crystal	case	functional	remark	net number of Rh atoms deposited per unit area per cycle at 300 °C [atoms/nm²]	net number of Rh atoms deposited per unit area per cycle at 400 °C [atoms/nm²]
thermal ALD of rhodium on Rh(111) with RhCl3 as the precursor, followed by O2 and then H2	doses: 10 Pa for 2 s then 100 Pa for 10 s then 100 Pa for 10 s, with 5 s purges	a mean-field microkinetic model on optB88-vdW//rev-vdW-DF2 (worse than guessing on published processes)	this model missed its lab check; unlimited, CVD-like growth from an endless supply of gas	3.2	56